DFT results

DFT (PBE) predicts that Ti2CN in P4/mmm has a density of electronic states g(E) within roughly 0.4 eV on either side of the Fermi level of 0.309 states/eV per atom. DFT (PBEsol) gives substitutional Se on the C site (SeC) in TiMo3C2N2 in #164 (1 in every 8 substituted) a density of electronic states g(E) within roughly 0.4 eV on either side of the Fermi level of 0.354 states/eV per atom. DFT (PBEsol) gives the (11-20) surface of In4GaAs5 in R3m (6.4 Å film) an ionization energy of 4.95 eV. DFT (PBE) predicts that PtSeTe in #156 has a lattice parameter a of 3.950 Å, a lattice parameter c of 5.226 Å, a density ρ of 9.445 g/cc, a nearest-neighbor distance averaged over all atoms of 2.627 Å and a shortest nearest-neighbor distance of 2.605 Å. DFT (PBEsol) gives W substituting for Ta (6-fold site) in Ta3AlC2 in P63/mmc (5.56% W) a density of electronic states g(E) within roughly 0.4 eV on either side of the Fermi level of 0.225 states/eV per atom. DFT (r2SCAN) predicts that NaSnSb in #186 (remark: doubtful) has a calculated HOMO-LUMO energy gap ΔE_HL of 0.141 eV. DFT (PBEsol) predicts that CoFe in #221 (remark: doubtful) has a density of electronic states g(E) within roughly 0.2 eV on either side of the Fermi level of 3.310 states/eV per atom and a mean carrier speed at the Fermi energy of 1.642 10⁵ m/s. HSE06@PBE gives wurtzite MgTe in P63mc (under -0.5% of biaxial strain in the (0001) plane) a calculated largest gap near E_F of 3.203 eV and a calculated HOMO-LUMO energy gap ΔE_HL of 3.203 eV. Measurements on unstrained MgTe (β, wurtzite, P63mc) find a band gap of 3.49 eV (direct).